Calculated properties

* CuPt-ordered GaAlAs₂, (0001)-plane biaxial strain: +1%: PET-MAD-S 1.6 (machine-learned potential) E_strained − E_unstrained 2.224 meV/atom, mean in-plane stress (negative in compression) 1.505 GPa
* TaNbN₂ (P3̄m1, #164): GGA-PBE cell volume per atom 10.7 Å3/atom
* wurtzite SiGe (P63mc), -2.4% uniaxial strain along [11-20]: GGA-PBEsol mean transverse strain ε_trans 0.437 %
* HfPtSe₄, 2D slab: GGA-PBEsol ΔEf -0.76 eV per atom
* VFe₆Co₅ (Cmmm, #65), +6.75% [100]/[010] shear strain: revPBE (remark: doubtful) net spin moment 1.91 μB per atom
* tetragonal WO₃ (P4/nmm, #129), (100)-plane biaxial strain: -0.5%: GGA-PBEsol (remark: doubtful) effective mass of electrons 0.24 m₀; vs measured: unstrained WO3 (P21/c): electron mass 0.9 m_e (298 K, approximate value)
* corundum-type Ti2O3 (R-3c), +1% uniaxial strain along [11-20]: PET-OMat-S (machine-learned potential) E_strained − E_unstrained 0.595 meV/atom, uniaxial normal stress (compression negative) 1.771 GPa
* In₂Ga₂AsSb₃ (Cm, #8), (001)-plane biaxial strain: +1%: PBE0 calculated direct band gap 0.873 eV
* Ca₂ZrRuO₆ (P4/mmm, #123), using the Sr₂ZrRuO₆ cell parameters: GGA-PBEsol near-Fermi-level density of states (DOS, window half-width ≈ 0.2 eV) 0.488 states/eV per atom
* Ga₂B₂AsSb₃ (Pm, #6): GGA-PBEsol avg. NN distance at the B site (4 neighbors) 2.320 angstrom
* KSrCO₃F (P6̄m2, #187), uniaxial strain ε = +1.5% along [0001]: GGA-PBE effective mass of electrons 0.61 m₀
* MgZn2O3 (I-4m2), +1% biaxial strain in the (100) plane: PBE+D3(BJ) orientationally averaged electronic relative permittivity εr,∞ 4.120, static refractive index n(0) averaged over directions 2.030
* MnSnTa₂O₈ (C2/m, #12), ferromagnetic (001) planes stacked antiferromagnetically: GGA-PBEsol highest spin moment of any atom 4.413 μB, energy difference ΔE with respect to the ferromagnetically initialised state -1.80 meV per Mn atom
* HfTiWSi₆ (P2, #3): PET-OMAD-S (machine-learned potential) lowest Γ-point phonon frequency excluding acoustic modes (imaginary reported as negative) 113.2 cm⁻¹
* Ta₅V₃N₈ (Fmm2, #42), +3.38% [001]/[100] shear strain: GGA-PBE near-Fermi-level density of states (DOS, window half-width ≈ 0.4 eV) 0.130 states/eV per atom, E_strained − E_unstrained 8.137 meV/atom, shear stress τ 7.562 GPa
* Ga₃AlO₆ (Cm, #8), uniaxial strain ε = -2.4% along [010]: GFN1-xTB (tight binding) cell volume per atom 11.0 Å3/atom